Simulation summary

GGA-PBEsol gives Ba$_{2}$MnO$_{6}$Zr [Fm$\bar{3}$m, no. 225] (remark: not the ground state) a largest spin moment on one atom of 2.479 μB.

PET-OMat-S (machine-learned potential) predicts that HfGaAl [Imma] has a lowest optical phonon at the zone centre (negative if imaginary) of 76.32 cm⁻¹.